At the PBEsol on HSE06 geometries level, Hf_Al-Zn_Al in aluminum nitride (charge +1, spin 1/2, about Cs symmetry, nucleus: N with 4 Al at 1.89 to 1.90 Å, 2.92 Å from the atom with the most spin) shows an isotropic ¹⁴N hyperfine coupling a of 1.72 MHz, an axial ¹⁴N hyperfine coupling b (A∥ = a + 2b) of 2.87 MHz, a quadrupole coupling eQVzz/h of ¹⁴N of 0.36 MHz and a net spin on the atom (in its Voronoi cell) of 0.055 electrons.